At the r2SCAN+rVV10 level, the etch step F2(g) → F (on a further Ge and a further Si) + F (on the site's neighbour Si), with the surface's Ge-Si parted (the first reaction of F2 near the Ge-Si back bond of (*Ge)(*Si)(*SiF)GeF) on fluorine-passivated Si0.5Ge0.5(100)-2×1 surface with a single F bonded to every dimer atom (at a site with one Ge that starts bonded to F at 1.75, Si at 2.40, Si at 2.47 and Ge at 2.44 Å, 1.22 nm² cell) (remark: one random arrangement of the alloy; the saddle may be that of another motion) shows a F-F distance at the transition state (a bond that the reaction breaks) of 1.40 Å.